RPBE on r2SCAN+rVV10 geometries predicts that one Na atom on free-standing monolayer 1T-SnS2 with two S vacancies, one in each face and as close as they can be (remark: the same calculation in r2SCAN+rVV10 missed its lab check; a site away from the opening is lower) has a binding energy (at its deepest site, against the free atom, positive if bound) of 1.86 eV and an energy relative to an adatom on the pristine sheet (at its deepest site) of 0.12 eV.

rev-vdW-DF2 on r2SCAN+rVV10 geometries gives one Ga atom on free-standing monolayer h-BN with a single B vacancy (remark: the same calculation in r2SCAN+rVV10 missed its lab check) a binding energy (at its deepest site, against the free atom, positive if bound) of 8.38 eV, an energy relative to the free atom (at the transition state for passing through) of -7.81 eV, an energy relative to an adatom on the pristine sheet (at its deepest site) of -8.07 eV and an energy relative to an adatom on the pristine sheet (at the transition state for passing through) of -7.50 eV.

HSE06+rVV10 on r2SCAN+rVV10 geometries gives single Li atom on freestanding 1T-HfSe₂ monolayer with one Se vacancy in the top Se layer (remark: the same calculation in r2SCAN+rVV10 missed its lab check; a site away from the opening is lower) a binding energy (at its deepest site, against the free atom, positive if bound) of 2.38 eV and an energy relative to an adatom on the pristine sheet (at its deepest site) of 0.25 eV.

r2SCAN+rVV10 predicts that isolated Fe atom on a suspended pristine 1H-MoS₂ monolayer (remark: this method missed its lab check) has a binding energy (at its deepest site, against the free atom, positive if bound) of 2.08 eV, an energy relative to the free atom (at the transition state for passing through) of 0.22 eV, an energy relative to bulk Fe (at its deepest site) of 2.81 eV and an energy relative to bulk Fe (at the transition state for passing through) of 5.10 eV.

PBEsol on rescaled r2SCAN geometries predicts that the H-N interstitial pair in Cu [Fm3̄m] (108-site cell, d(H–N) = 3.57 Å, 1 host neighbor in common, CN(H–Cu) = 6, CN(N–Cu) = 6) (remark: not checked against measurements) has a binding energy (positive if they attract) of -0.030 eV.

PBEsol on rescaled r2SCAN geometries predicts that the Ti-N pair (Ti on Ir's site and interstitial N) in Ir [Fm-3m] (108-site supercell, 3.22 Å apart, sharing 2 host neighbours, N beside 4 Ir) (remark: not checked against measurements) has a binding energy (positive if they attract) of -0.004 eV.

RPBE on r2SCAN+rVV10 geometries predicts that Rh adatom on a free-standing 1H-WS₂ monolayer with a nearest-neighbour S divacancy in the top layer (remark: the same calculation in r2SCAN+rVV10 missed its lab check) has a binding energy (at its deepest site, against the free atom, positive if bound) of 4.15 eV, an energy relative to the free atom (at the transition state for passing through) of 0.07 eV, an energy relative to an adatom on the pristine sheet (at its deepest site) of -2.10 eV and an energy relative to an adatom on the pristine sheet (at the transition state for passing through) of 2.12 eV.

RPBE on r2SCAN+rVV10 geometries gives one vanadium atom on an unsupported, defect-free monolayer of GaSe (remark: the same calculation in r2SCAN+rVV10 missed its lab check) a binding energy (at its deepest site, against the free atom, positive if bound) of 2.21 eV.

HSE06+rVV10 on r2SCAN+rVV10 geometries gives one Co atom on free-standing monolayer 1T-SnS2 with two S vacancies, one in each face and as close as they can be (remark: the same calculation in r2SCAN+rVV10 missed its lab check) a binding energy (at its deepest site, against the free atom, positive if bound) of 3.44 eV, an energy relative to the free atom (at the transition state for passing through) of -2.18 eV, an energy relative to an adatom on the pristine sheet (at its deepest site) of -0.51 eV and an energy relative to an adatom on the pristine sheet (at the transition state for passing through) of 0.74 eV.

rev-vdW-DF2 on r2SCAN+rVV10 geometries gives one sodium atom on free-standing graphene with a six-atom hole (one ring) whose 6 rim atoms each carry one hydrogen atom (remark: the same calculation in r2SCAN+rVV10 missed its lab check) a binding energy (at its deepest site, against the free atom, positive if bound) of 0.63 eV, an energy relative to the free atom (at the transition state for passing through) of 0.38 eV, an energy relative to an adatom on the pristine sheet (at its deepest site) of 0.08 eV and an energy relative to an adatom on the pristine sheet (at the transition state for passing through) of 1.09 eV.

rev-vdW-DF2 on r2SCAN+rVV10 geometries predicts that one Sb atom on free-standing monolayer 1T-SnS2 with one S vacancy in the upper face (remark: the same calculation in r2SCAN+rVV10 missed its lab check) has a binding energy (at its deepest site, against the free atom, positive if bound) of 2.33 eV, an energy relative to the free atom (at the transition state for passing through) of -0.39 eV, an energy relative to an adatom on the pristine sheet (at its deepest site) of -0.99 eV and an energy relative to an adatom on the pristine sheet (at the transition state for passing through) of 0.95 eV.

rev-vdW-DF2 on r2SCAN+rVV10 geometries predicts that V adatom on free-standing 1H-WSe₂ monolayer with a W monovacancy (remark: the same calculation in r2SCAN+rVV10 missed its lab check) has a binding energy (at its deepest site, against the free atom, positive if bound) of 11.00 eV, an energy relative to the free atom (at the transition state for passing through) of -4.72 eV, an energy relative to an adatom on the pristine sheet (at its deepest site) of -9.23 eV and an energy relative to an adatom on the pristine sheet (at the transition state for passing through) of -2.95 eV.

HSE06+rVV10 on r2SCAN+rVV10 geometries predicts that isolated Na atom on a suspended pristine 1H-MoTe₂ monolayer (remark: the same calculation in r2SCAN+rVV10 missed its lab check) has a binding energy (at its deepest site, against the free atom, positive if bound) of 1.17 eV and an energy relative to the free atom (at the transition state for passing through) of 2.09 eV.

r2SCAN+rVV10 on rev-vdW-DF2 geometries gives one Mn atom on free-standing monolayer 1H-TaS2 with O in place of one S of the upper face (remark: this method missed its lab check; noisy, as this method makes the sheet falsely magnetic) a binding energy (at its deepest site, against the free atom, positive if bound) of 3.59 eV, an energy relative to the free atom (at the transition state for passing through) of -0.12 eV, an energy relative to an adatom on the pristine sheet (at its deepest site) of -0.24 eV and an energy relative to an adatom on the pristine sheet (at the transition state for passing through) of 3.23 eV.

RPBE on r2SCAN+rVV10 geometries gives one yttrium atom on an unsupported, defect-free monolayer of InSe (remark: the same calculation in r2SCAN+rVV10 missed its lab check; may not be converged; a lower state that displaces an atom of the sheet isn't counted) a binding energy (at its deepest site, against the free atom, positive if bound) of 3.81 eV.

r2SCAN+rVV10 gives single Y atom on defective monolayer h-BN (divacancy, free-standing) (remark: this method missed its lab check) a binding energy (at its deepest site, against the free atom, positive if bound) of 8.51 eV, an energy relative to the free atom (at the transition state for passing through) of -6.42 eV, an energy relative to bulk Y (at its deepest site) of -4.17 eV, an energy relative to bulk Y (at the transition state for passing through) of -2.09 eV, an energy relative to an adatom on the pristine sheet (at its deepest site) of -7.89 eV and an energy relative to an adatom on the pristine sheet (at the transition state for passing through) of -5.81 eV.